Computed values

compound	symmetry	functional	remark	result
Ba₂Pt₃AuSn₄	P4̄m2	DFT (r2SCAN)	-	L* 83; a* (CIELAB colour) -1; CIELAB b* (+ yellow, − blue) 14; C*ab 15
Li₂HgPuCl₈	P2/m	r2SCAN+rVV10	-	electron effective mass 13.00 m0
C₁₁H₁₁BrN₂O₂S	P1̄	r2SCAN with spin–orbit coupling	-	r²SCAN bandgap including SOC 3.06 eV
C₁₁H₁₂N₄O₃S	P1̄	r2SCAN+rVV10	-	electron DOS effective mass 6.5 m0; 300 K effective density of conduction-band states NC 4.2e+20 cm⁻³; spacing of the two lowest CBs 0.02 eV; hole effective mass 2.6 m0; valence-band density-of-states effective mass 2.5 m0; effective valence band density of states (300 K) 9.9e+19 cm⁻³
BN₂S₂OF₇	P2₁/m	r2SCAN+rVV10	-	E(VB) − E(VB−1) 0.00 eV
Ti₃Ir₂Zn₃	P6̄2m	DFT (r2SCAN)	-	shortest Ti–Ir bond length 2.57 Å; shortest Zn–Zn distance 2.70 Å
PbTiO3	C2/m	r2SCAN+rVV10	elastically unstable	44 component of the elastic stiffness tensor in Voigt notation 31.2 GPa; 55 component of the elastic stiffness tensor in Voigt notation 31.6 GPa; 66 component of the elastic stiffness tensor in Voigt notation 18.7 GPa; 15 component of the elastic stiffness tensor in Voigt notation 22.7 GPa; 25 component of the elastic stiffness tensor in Voigt notation 16.5 GPa; 35 component of the elastic stiffness tensor in Voigt notation 11.8 GPa
Sr2Rh5InSi2	P4/mbm	DFT (r2SCAN)	-	formation energy -0.7 eV per atom